Crystal & Symmetry & Theory & Average bond length from C to its 7 closest atoms [Å] \\
\hline
GaCo$_5$BC & Imm2 & GGA-PBEsol & 1.983 \\